{"formula": "GaCo2Fe8(4 0 -1) surface", "sg": "C2/m", "xc": "DFT-r2SCAN", "WF [eV]": 3.98}